DFT results

| Compound | Space group | Theory | Result |
|---|---|---|---|
| Na2LiO3 | Cm | r2SCAN meta-GGA | average nearest-neighbor distance around Li (CN = 5) 2.072 angstrom; average nearest-neighbor distance around Na (CN = 5) 2.357 angstrom |
| Sn2LiNa3O6 | #1 | r2SCAN meta-GGA | average nearest-neighbor distance around Li (CN = 5) 2.261 angstrom |